Simulation summary

formula; space group; case; functional; remark; surface energy γ [J/m²]; experimental value
half-Heusler YAuSn; -; (110) facet, 9.4 Å film; PET-OMAD-S (machine-learned potential); -; 1.28; -
rock-salt aluminum arsenide; Fm-3m; (001) facet, 13.1 Å film; WC; doubtful: it includes the strain energy of another functional's geometry; 0.53; -
chalcopyrite zinc germanium phosphide; I-42d; (110) facet, 7.7 Å film; PBEsol; -; 0.87; -
monoclinic PtPdSi; C2/m; (010) facet, 7.9 Å film; PBE; doubtful: it includes the strain energy of another functional's geometry; 1.34; -
orthorhombic ordered PtGe0.5Si0.5; Pmn21; (100) facet, 7.3 Å film; r²SCAN; -; 1.39; -
orthorhombic Pd2Ga; Pnma; (010) facet, 4.1 Å film; PBE; -; 1.34; -
ferroelectric lithium niobate; R3c; (11-20) facet, 7.6 Å film; r²SCAN; doubtful: it includes the strain energy of another functional's geometry; 1.30; -
orthorhombic HFeSe2; Pnma; (100) facet, 6.0 Å film; SevenNet-0 (machine-learned potential); -; 0.17; -
Au3AgIn; P3m1; (11-20) surface, 4.6 Å film; PBEsol; doubtful: it includes the strain energy of another functional's geometry; 0.84; -
orthorhombic W2MoSi6; C222; (001) facet, 6.6 Å film; PET-OMAD-S (machine-learned potential); -; 2.05; -
rhombohedral ordered Rb0.5K0.5H; R-3m; (11-20) facet, 8.3 Å film; PBE; -; 0.26; -
w-aluminum nitride; -; (11-20) facet, 4.7 Å film; PBEsol; -; 2.51; -
tetragonal aluminum antimonide; I-4m2; (100) facet, 5.5 Å film; PW91; doubtful: it includes the strain energy of another functional's geometry; 0.21; -
orthorhombic ordered W0.5Mo0.5; Cmmm; (100) facet, 9.5 Å film; vdW-DF-cx; doubtful: it includes the strain energy of another functional's geometry; 4.20; -
orthorhombic VGeO4; Cmmm; (010) facet, 9.7 Å film; PBE; -; 0.39; -
Zn5S3Se2; R3m; (11-20) surface, 3.8 Å film; optB86b-vdW+U; doubtful: it includes the strain energy of another functional's geometry; 0.51; -
chalcopyrite magnesium silicon nitride; -; (110) facet, 14.7 Å film; PBEsol; -; 2.20; -
tetragonal tin disulfide; I-42d; (110) facet, 10.2 Å film; PBEsol; -; 0.59; -
monoclinic Hf2CN; C2/m; (100) facet, 4.9 Å film; SevenNet-l3i5 (machine-learned potential); -; 2.98; -
orthorhombic In3PAsSb; Imm2; (100) facet, 8.7 Å film; MACE-MPA-0+D3(BJ) (machine-learned potential); -; 0.62; -
tetragonal La2Bi; I4/mmm; (100) facet, 6.9 Å film; AM05; -; 0.94; -
gamma-tellurium dioxide; P212121; (001) facet, 17.6 Å film; r2SCAN+D3(BJ); doubtful: it includes the strain energy of another functional's geometry; 0.71; -
tetragonal lanthanum copper oxyselenide; P4/nmm; (100) facet, 4.0 Å film; PBE+U+D3; doubtful: it includes the strain energy of another functional's geometry; 1.07; -
tetragonal Ru2HgSi; P4/mmm; (110) facet, 6.2 Å film; PBE; doubtful: it includes the strain energy of another functional's geometry; 1.34; -
rhombohedral Fe4Co; R-3m; (0001) facet, 12.3 Å film; PBEsol; doubtful: it includes the strain energy of another functional's geometry; 3.22; -
rhombohedral Ni3Cu3Al2; R-3m; (11-20) facet, 10.2 Å film; MACE-MPA-0 (machine-learned potential); -; 1.69; -
Pt2Ga3; P-3m1; (0001) surface, 15.6 Å film; MACE-MPA-0 (machine-learned potential); -; 0.93; -
YScInN3; Imm2; (010) surface, 4.7 Å film; PET-OMAD-S (machine-learned potential); -; 0.95; -
rhombohedral bismuth; R-3m; (11-20) facet, 9.2 Å film; PBE; -; 0.31; Bi (phase not stated): mean surface energy = 0.501 J/m² (509 to 518 K)
monoclinic InAlO3; C2/m; (100) facet, 6.3 Å film; MACE-MPA-0 (machine-learned potential); -; 0.39; -
Fe5Co4Ni; P4/mmm; (110) surface, 7.9 Å film; PET-OMat-S (machine-learned potential); -; 2.17; -
η2-AlCu; C2/m; (100) facet, 11.0 Å film; WC; doubtful: it includes the strain energy of another functional's geometry; 1.90; -